DFT results

With r2SCAN, we obtain for an ordered substitutional alloy with La occupying 1/16 of the Mo sites in Mo (Im-3m) (neutral Mo15La cell of symmetry Pm-3m, in tension along [100], other stresses relaxed) an elastic strain energy per atom under a tensile strain of 10.5% of 154.4 meV per atom, an elastic strain energy per atom under a tensile strain of 11.2% of 170.5 meV per atom, an elastic strain energy per atom under a tensile strain of 11.9% of 184.5 meV per atom and an elastic strain energy per atom under a tensile strain of 12.5% of 198.4 meV per atom.